Simulation summary

Compound; Space group; System; Functional; RPBE reaction energy for formation from the competing phases [meV/atom]
BaAuO2Br; No. 40; compare: mixture; RPBE against the same mixture; 204
Li2AuCl3; No. 166; compare: mixture; RPBE against the same mixture; 15
AlB2-type TaB2; No. 191; compare: mixture; RPBE against the same mixture; 57
SrCuSb; No. 194; compare: mixture; RPBE against the same mixture; -65
La2H3Se; No. 164; compare: mixture; RPBE against the same mixture; 61
LiRuIn2; No. 225; compare: mixture; RPBE against the same mixture; 64
SrCuBi; No. 194; compare: mixture; RPBE against the same mixture; 13
pyrite-type MgO2; -; compare: mixture; RPBE against the same mixture; 171